CaNaP in P-62m by LDA → lowest optical-branch frequency at the BZ center (negative for an imaginary mode) 136.0 cm-1